First-principles data

Formula	Space group	System	Theory	Remark	Apparent carrier density from the size of the mean Hall coefficient at 295 K [×10²² cm⁻³]	Hall mobility at 295 K per nm of mean free path [cm²/(V s)]
LaCu4P3	P4/nmm	r2SCAN lattice parameters and atomic positions	HSE06 + Boltzmann transport with a constant mean free path	the same calculation in r2SCAN missed its lab check	0.450	3.62